Calculated properties

Within r2SCAN+U, of the electrons alone, at long wavelengths, La₂ZnNiO₆ (R3̄) is found to have a refractive index of 2.840 and a birefringence of 0.030.